Q: What does transition-state theory on r²SCAN+rVV10 (no better than guessing on published processes) give for the initial uptake of (2,4-dimethylpentadienyl)(ethylcyclopentadienyl)ruthenium with no inhibitor on bare Cu(111) surface versus a methylated amorphous SiO<sub>2</sub> surface used to model SiOCH, with 2.8 Si-CH<sub>3</sub> and 1.4 OH per nm² (p<sub>precursor</sub> = 10 Pa) (remark: this method missed its lab check on sticking probabilities; first steps on ideal surfaces, not a film's selectivity; one patch of a glass that a learned potential made; the limits are for a further step that takes 1 s or no time; the slab may have a lower form; this approach missed its lab check on selectivity; uptake on Cu(111) may be too high; uptake on SiOCH may be too low)?
A: The lower limit of log10 of the uptake-rate ratio Cu(111)/SiOCH at 150 °C is 8.6 and the upper bound on log10 of the uptake-rate ratio, Cu(111) to SiOCH, at 150 °C is 10.1.